r2SCAN+rVV10, from the Fermi surface predicts that BiInSe₂ (P4/mmm, No. 123) has a ⟨ħω_p⟩ of 5.07 eV. r2SCAN, from the Fermi surface predicts that BaCaAg₄ (P6/mmm, No. 191) has a ⟨ħω_p⟩ of 4.18 eV.